DFT results

With HSE03, we obtain for a thin (11-20)-oriented layer of Sr$_2$BiI (about 10 Å thick (on the ordered crystal's own axes)) a computed band gap of 1.13 eV.
With WC, we obtain for gold incorporated on the indium sublattice in Cu3Au-type Pt$_3$In (1 in 8) a DOS within ~0.4 eV of E$_F$ of 0.788 states/eV per atom.
With PBEsol, we obtain for TiMoAl$_2$ in Imm2, orthorhombic a Debye temperature (elastic) of 440.1 K.
Calculations on the (11-20) facet of SrTiF$_6$ in R-3m, rhombohedral (10.7 Å film) with HSE06 yield a surface formation energy of 0.12 J/m^2.
Calculations on Sc$_4$AgCu in P4/mmm, tetragonal with PET-OMat-S (machine-learned potential) (remark: without LO-TO splitting) yield a highest optical phonon frequency at Γ of 190 cm^-1.
Calculations on the (110) facet of Mg$_5$AgSn$_4$ in P4/mmm, tetragonal (9.4 Å film) with r²SCAN yield an avg. NN distance r$_{NN}$ of 3.005 Å, a geometric slab thickness excluding atomic radii of 7.219 Å and a minimum distance between any two atoms of 2.749 Å.
With r2SCAN-L, we obtain for a neutral gold vacancy defect (site 4 of 5) in Au$_5$Ag$_2$In$_6$Sb$_2$ in P1, triclinic (30-atom cell) a DOS within ~0.4 eV of E$_F$ of 0.332 states/eV per atom.
With PBEsol, we obtain for the (10-11) surface of Mn2ZnO6 in P-31m (11.9 Å film) a DOS within ~0.2 eV of E$_F$ of 0.348 states/eV per atom, a spin polarisation near the Fermi level of 99.82 % and a max. atomic spin moment m$_s$ of 2.106 μB.